DFT-r2SCAN gives tetragonal MnNi4Si6 (I-42m) a mean atomic volume of 13.3 A^3/atom.